Simulation summary

We ran MS2 on NbP (space group P63/mmc, #194) and found that its mean density of states in a window of roughly ±0.2 eV centred on EF is 0.646 states/eV per atom and its Fermi velocity averaged over the Fermi surface is 3.489 10⁵ m/s.